Calculated properties

CCSD(T)//ωB97X-D3(BJ) predicts that the gas-phase dissociation SiMe2(NC4H8) → SiMe(NC4H8) + CH3 (ligand: pyrrolidino) (remark: not checked against measurements) has a BDE at 0 K of 1.98 eV.

r²SCAN-D4//ωB97X-D3(BJ) gives the gas-phase dissociation GaMe(dmae) → Ga(dmae) + CH3 (dmae: 2-dimethylaminoethoxo) (remark: not checked against measurements) a BDE at 0 K of 1.07 eV.